Calculated properties

compound	symmetry	case	method	near-Fermi-level density of states (DOS, window half-width ≈ 0.4 eV) [states/eV per atom]
monoclinic PtSe3SnTe3Zr	Cm	+2.4% biaxial strain in the (100) plane, other dimensions held	r2SCAN+rVV10	0.189